Simulation summary

Crystal & Space group & Case & Functional & Maximum distance from Sc to its first-shell neighbors [Å] & Average transverse strain [%] \\
\hline
GaScN2 & Cm & -1% uniaxial deformation along [010] & HSE06 hybrid DFT & 2.183 & 0.371 \\